DFT results

Compound & System & Functional & Remark & Result \\
\hline
carbon on the oxygen site with added fluorine near the interface of a-Al$_2$O$_3$ on a-InGaZnO$_4$ & 6.3 Å deep in a-InGaZnO$_4$, measured from interface 2 & r²SCAN & one site in one model; shallow levels aren't counted; includes a wider rearrangement of the stack; its depth differs with its charge & thermodynamically stable charge state with E$_F$ at the valence band maximum of amorphous InGaZnO$_4$ 5 e \\
oxygen vacancy with incorporated sulfur near the interface between amorphous SiO$_2$ and the amorphous InGaZnO$_4$ beneath it & 0.3 Å deep in a-SiO$_2$, measured from interface 1 & TASK & one site in one model; shallow levels aren't counted; the passivant doesn't stay bonded at the defect; includes a wider rearrangement of the stack; a charge that is stable in HSE06 wasn't tried in r2SCAN; its depth differs with its charge & thermodynamically stable charge state with E$_F$ at the valence band maximum of amorphous InGaZnO$_4$ 4 e; stable charge q with the Fermi energy at the amorphous InGaZnO$_4$ conduction-band edge 0.00 e \\
Hf-site Ga near the a-HfO$_2$/a-InGaZnO$_4$ interface & 5.9 Å from interface 2 in a-HfO$_2$, coordinated by 7 O & HISS & one site in one model; shallow levels aren't counted & thermodynamically stable charge state with E$_F$ at the valence band maximum of amorphous InGaZnO$_4$ 1 e; stable charge q with the Fermi energy at the amorphous InGaZnO$_4$ conduction-band edge -1 e \\